DFT results

hexagonal perovskite barium nickelate, Ge<sub>O</sub> defect, 1 of 18 replaced | vdW-DF2 (remark: doubtful: it includes the strain energy of another functional's geometry) | energy of substitution 3.3 eV